dimolybdenum carbide [Pbcn], Cl bound to the Mo vacancy, Cl surrounded by 3 Mo and 4 C, with matrix C pushed off the regular sites; r2SCAN meta-GGA; shortest Cl-Mo distance 2.34 Å; shortest Cl-C distance 2.70 Å; distance of Cl from the nearest ideal Mo site (a vacated one) 0.99 Å; distance of Cl from the nearest vacated C site 1.8 Å